α-cristobalite SiO2(101) with 4.9 single silanols per nm², surface O atom (bonded to Si, and to V of the adsorbate; 0.3 Å below the adsorbate-free surface's top heavy atom) beside the adsorbed product of the step O-VO(OiPr)2* + H → O-VO(OiPr)* + iPrOH (earlier: VO(OiPr)3 binds at O-H and loses OiPr as iPrOH), coverage 0.61 per nm²
functional: r2SCAN ΔSCF on r2SCAN+rVV10 geometries
remark: its lab check passed, but had no case like this; the product may have lower forms
BE(O 1s) relative to E_vac of the surface prior to adsorption (single-line experimental calibration): 536.45 eV
binding energy offset of the oxygen 1s photoemission peak from the substrate's own peak: -1.52 eV
initial-state O 1s chemical shift referenced to the substrate signal: -0.82 eV
core-hole screening contribution to the O 1s BE shift relative to the substrate signal: -0.70 eV